DFT results

Zr2Ir2Cu in C2/c, on the lattice of Zr2Co2Cu; PBEsol; density of states N(E) averaged over approximately E_F ± 0.2 eV 0.778 states/eV per atom
Ti3NbC2N2 in R3m, -4.5% uniaxial strain along [11-20], other dimensions held; vdW-DF-cx; computed bandgap energy 0.00 eV
VPt2Se6 in P-3m1; rev-vdW-DF2; formation energy from the elements -0.45 eV per atom
Ti2NbNi3Cu3Al3 in Imm2, at p = 15 GPa; HSE06; computed bandgap energy 0.00 eV
Al6Si5 in R-3c, +2% uniaxial strain along [0001]; PBEsol; atomic volume 19.2 Å³/atom
SrBaHf2O6 in P4/mmm; r2SCAN; formation energy from the elements -3.74 eV per atom
LiIn5S4Se4 in P-42m; PBEsol; G_H 15.47 GPa; VRH-averaged elastic modulus E 39.34 GPa; C11 46.72 GPa; C12 32.48 GPa; C13 19.86 GPa
In7GaSe4S4 in P3m1, biaxially strained by -3% in the (0001) plane; HSE06+D3(BJ); computed bandgap energy 1.94 eV
Y2Ge2O7 in C2/c; LDA; conduction-band effective mass 0.44 m_0
FeV3P4 in Pm; PET-OMat-S (machine-learned potential); lowest q = 0 optical phonon frequency ν_opt (minus sign if imaginary) 170.2 cm⁻¹
Hg3Zn2Te5 in Cm; PET-OMat-S (machine-learned potential) (remark: without LO-TO splitting); maximum zone-center phonon frequency (no LO-TO splitting) 164 cm⁻¹
Ca3Mg6Sb2PAs3 in P31m; HSE06; atomic volume 24.7 Å³/atom
TiNiCo2 in P4/mmm, at 5 GPa; PBEsol+SOC; density of states N(E) averaged over approximately E_F ± 0.2 eV 0.998 states/eV per atom; highest spin magnetic moment among all atomic sites 0.816 μB; largest orbital moment magnitude on any atom 0.044 μB
Ni3Co in P63/mmc, -1.2% biaxial strain in the (0001) plane; r2SCAN; atomic volume 10.4 Å³/atom
BeAg2GeTe3S in P1, with the lattice vectors of BeAg2SnTe3S; r2SCANh; optical absorption threshold at 10 per micron 1.897 eV; spectral reflectance at 589 nm 41.27 %; n(589 nm) 4.002; absorption index k at 589 nm 1.496; n(193 nm) 2.041; absorption index k at 193 nm 2.092
ZrMo2Se8 in P-3m1; r2SCAN+D3(BJ); formation energy from the elements -0.37 eV per atom
Ga3AlNP3 in Amm2; GAM; formation energy from the elements -0.14 eV per atom
LaV2B2 in I4/mmm; PET-OMat-S (machine-learned potential); bulk modulus B_0 84 GPa
CsLaCdS3 in Cmcm; r2SCAN; computed lowest direct band-gap energy E_dir 3.085 eV
Ga3AlAs4 in Cm; r2SCAN; conduction-band effective mass 0.09 m_0
LaPtGa3 in I4mm; PBEsol; atomic volume 19.8 Å³/atom
Fe3Ir in P4/mmm, (001) in-plane biaxial strain of +3.6%, no out-of-plane cell relaxation; PBEsol+SOC; magnetization M 2.24 μ_B/atom
Sr3Sb2P in P-62m, sheared by +2.4% between the [1-100] and [11-20] axes; r2SCAN; strain-induced change in total energy 1.211 meV/atom; shear stress 0.468 GPa
Sc4ZrAg5 in P4/mmm; HSE12s; atomic volume 20.4 Å³/atom